When Pd(111) on Li2CO3(001) (zabuyelite structure) is calculated with r2SCAN+rVV10, the interface distance d_int is 2.60 Å.

We ran HSE06 with r2SCAN's spin-orbit shift on BiClTe on BiOBr and found that its theoretical bandgap of BiOBr is 3.08 eV and its theoretical bandgap of BiClTe is 1.54 eV.

We ran r2SCAN+rVV10 with HSE06 band edges on the TaSe3(001)/BiInO3(010) contact (remark: this method failed a lab check: a barrier's change between two metals on one substrate) and found that its n-type Schottky barrier height is 1.55 eV and its p-type Schottky barrier height is 2.28 eV.

We ran DFT (r2SCAN) on rhombohedral Y4Mg3O9 in R32 and found that its ρ_calc is 4.30 g/cm3, its E_hull (compound itself excluded from the hull) is 255 meV atom⁻¹ and its E_coh is 6.23 eV atom⁻¹.

When Zr3Sn on amorphous ZrO2 is calculated with DFT (r2SCAN) (remark: a learned potential made the glass; this method failed a lab check: effective work function on HfO₂), the effective work function (EWF) is 3.63 eV.

We ran r2SCAN+rVV10 on Im-3m Ta(100) on P-1 HfZrO4(001) [baddeleyite (001)] and found that its closest atomic contact across the interface is 1.97 Å and its interfacial dipole shift is -0.136 eV.

When Au(111) on top of Ca2Ge(100) is calculated with r2SCAN+rVV10 (remark: this method failed a lab check: work of separation), the W_sep is 1.58 J/m2.

When the CoSi2(111)/monoclinic HfO2(10-1) contact is calculated with r2SCAN+rVV10 with HSE06 band edges (remark: this method failed a lab check: a barrier's change between two metals on one substrate), the n-type Schottky barrier height is 1.68 eV and the p-type Schottky barrier height is 3.98 eV.

We ran r2SCAN+rVV10 on Cu2SnS3(010) on top of CuGaS2(110) and found that its W_sep is 1.37 J/m2, its closest atomic contact across the interface is 2.25 Å and its interfacial dipole shift is 0.440 eV.

When Nb(110) on top of In2Ge2O7(110) is calculated with r2SCAN+rVV10 (remark: this method failed a lab check: work of separation), the W_sep is 2.90 J/m2.

We ran r2SCAN+rVV10 with HSE06 band edges on GaP(110) deposited on HfSe3(001), lattice match 2 and found that its valence band offset (GaP relative to HfSe3) is 0.0753 eV and its conduction band offset (GaP relative to HfSe3) is 1.46 eV.

We ran r2SCAN+rVV10 with HSE06 band edges on a vertical WSSe/In2Se3-tet heterostructure of monolayers (remark: this method failed a lab check: barrier for holes) and found that its valence band offset (In2Se3-tet relative to WSSe) is -0.245 eV.

We ran r2SCAN+rVV10 on TiAl3(001) on top of ZnGa2Se4(100) (remark: this method failed a lab check: work of separation) and found that its W_sep is 1.59 J/m2.

We ran r2SCAN+rVV10 with HSE06 band edges on the NbPd3(001)/Gd3BiO3(100) contact (remark: this method failed a lab check: a barrier's change between two metals on one substrate; 4f levels left out) and found that its n-type Schottky barrier height is 0.867 eV and its p-type Schottky barrier height is -0.246 eV.

We ran DFT (r2SCAN) on Er3Si5 on CdS(000-1) and found that its interfacial energy γ is -1.44 J/m2.

When Nb(100) on top of LaTe(100) is calculated with r2SCAN+rVV10, the W_sep is 2.13 J/m2, the closest atomic contact across the interface is 3.02 Å and the Φ(Nb) − Φ(LaTe) is 0.995 eV.

When SnO(001) deposited on BaMg2P2(0001) is calculated with r2SCAN+rVV10 with HSE06 band edges, the valence band offset (SnO relative to BaMg2P2) is -0.0929 eV and the conduction band offset (SnO relative to BaMg2P2) is -1.61 eV.

When the Ag(100)/RbF(100) contact is calculated with r2SCAN+rVV10 with HSE06 band edges (remark: this method failed a lab check: a barrier's change between two metals on one substrate), the n-type Schottky barrier height is 3.13 eV and the p-type Schottky barrier height is 4.61 eV.

When Pm-3m SrTiO3(110) on Fddd Sc2Se3(001) is calculated with r2SCAN+rVV10 with HSE06 band edges, the valence band offset (SrTiO3 relative to Sc2Se3) is -1.88 eV and the conduction band offset (SrTiO3 relative to Sc2Se3) is 0.204 eV.

When Mg2Ge(111) on top of Sb2Te3(0001) is calculated with r2SCAN+rVV10, the W_sep is 0.645 J/m2, the closest atomic contact across the interface is 2.91 Å and the interfacial dipole shift is -1.29 eV.

We ran r2SCAN+rVV10 on Nb(110) on top of Sc2O3(110) and found that its closest atomic contact across the interface is 2.06 Å and its interfacial dipole shift is 2.46 eV.

We ran r2SCAN+rVV10 on Fm-3m VH2(111) on P63/mcm Sc5Ge3(0001) and found that its W_sep is 2.03 J/m2, its closest atomic contact across the interface is 2.11 Å and its Φ(VH2) − Φ(Sc5Ge3) is 0.301 eV.

We ran r2SCAN+rVV10 with HSE06 band edges on R-3m Bi(01-12) on Ia-3 Sc2O3(110) (remark: this method failed a lab check: a barrier's change between two metals on one substrate) and found that its n-type Schottky barrier height is 2.68 eV and its p-type Schottky barrier height is 3.00 eV.

When the a-SiO2/GaMg interface is calculated with r2SCAN with HSE06 band edges (remark: a learned potential made the glass; doubtful), the p-type Schottky barrier height is 5.58 eV.

We ran r2SCAN with hybrid band edges on a-Tm0.7Si0.3O1.65 on top of GaN (remark: a learned potential made the glass; 4f levels left out) and found that its valence band offset (barrier for holes) is 1.08 eV.

We ran r2SCAN+rVV10 on Ag(110) on top of HfS3(001) (remark: this method failed a lab check: work of separation) and found that its W_sep is 0.906 J/m2.

When Sc6Ni16Ge7 in Fm-3m is calculated with DFT (r2SCAN), the shear modulus is 76 GPa and the Young's modulus of elasticity is 198 GPa.

We ran r2SCAN+rVV10 with HSE06 band edges on ZrMo2O8(20-1) deposited on Bi2Te3(0001) and found that its valence band offset (ZrMo2O8 relative to Bi2Te3) is -3.27 eV and its conduction band offset (ZrMo2O8 relative to Bi2Te3) is 0.796 eV.

When RbHoO2(0001) deposited on 6H SiC(0001)B is calculated with r2SCAN+rVV10 with HSE06 band edges (remark: 4f levels left out), the valence band offset (RbHoO2 relative to SiC) is 0.551 eV and the conduction band offset (RbHoO2 relative to SiC) is 2.70 eV.

We ran r2SCAN+rVV10 on the TaPd2Te2 homobilayer and found that its normal traction–separation stiffness is 46.6 GPa/nm, its shear stiffness per unit area is 14.3 GPa/nm and its vertical gap between the layers' outermost atomic centres is 3.30 Å.

When In0.0625Al0.1875Ga0.75N/GaN on GaN(0001) is calculated with HSE06+SOC, the conduction band offset (GaN relative to In0.0625Al0.1875Ga0.75N) is -0.0399 eV, the theoretical bandgap of In0.0625Al0.1875Ga0.75N is 3.31 eV and the theoretical bandgap of GaN is 3.22 eV.

We ran r2SCAN+rVV10 on Al(100) on top of Ba2OTe(001) and found that its closest atomic contact across the interface is 2.90 Å and its interfacial dipole shift is 1.30 eV.